{"formula": "KPN₂", "sg": "Fd3̄m, no. 227", "xc": "GGA-PBEsol", "frequency of the lowest Γ-point optical mode (negative values denote imaginary frequencies) [cm^-1]": -236.7, "direction-averaged optical dielectric constant": 4.205, "orientationally averaged refractive index in the long-wavelength limit": 2.051, "Δn (n_e − n_o)": 0.000}
{"formula": "SrCaLi₂Sn₂", "sg": "P3̄m1, no. 164", "xc": "GGA-PBEsol", "Θ_D (elastic) [K]": 268.0}
{"formula": "In3AlPNSb2", "sg": "Pm", "xc": "MACE-MPA-0 (machine-learned potential)", "atomic volume [Å^3/atom]": 25.4}
{"formula": "WO2", "sg": "Fm-3m", "xc": "LDA", "electronic DOS in a window of about ±0.4 eV centered on the Fermi energy [states/eV per atom]": 1.239}
{"formula": "LiPbSb", "sg": "F4̄3m, no. 216", "xc": "r²SCAN", "D_calc [g cm⁻³]": 5.846, "nearest-neighbor distance averaged over all atoms [angstrom]": 3.141, "a [angstrom]": 7.254, "mean distance d_avg of the 4 nearest atoms from the Pb site [angstrom]": 3.141}
{"formula": "Ca3In2Ga", "sg": "Cmmm", "xc": "PET-MAD-S 1.6 (machine-learned potential)", "bulk modulus B_0 [GPa]": 37}
{"formula": "Zn₃PdAg", "sg": "C2/c, no. 15", "case": "in the unit cell of Ni₃PdAg", "xc": "GGA-PBEsol", "remark": "without LO-TO splitting", "ω_max(Γ) [cm^-1]": 291}
{"formula": "ZnTi₅", "sg": "P6̄m2, no. 187", "case": "in the unit cell of MgTi₅", "xc": "GGA-PBEsol", "out-of-plane (c-axis) ρλ product [10⁻¹⁶ Ω m²]": 30.17}